Calculated properties

[r2SCAN meta-GGA] PbFe2SnO6 (space group Fm-3m): net moment = 0.77 μB/atom